Calculated properties

When a surface Zn atom (bonded to 3 O, and to Cl of the adsorbate; 1.7 Å below the adsorbate-free surface's top heavy atom) beside intact adsorbed MoO2Cl2 on bare amorphous InGaZnO4 (coverage 0.86 per nm²) is calculated with PBEsol ΔSCF on r2SCAN+rVV10 geometries (remark: its lab check passed, but had no case like this; one small patch, and a learned potential made the glass; partly dissociated, with a bond stretched by over 18%; at best metastable, as a reacted form is lower), the XPS chemical shift of Zn 2p3/2 from the substrate component is 0.60 eV.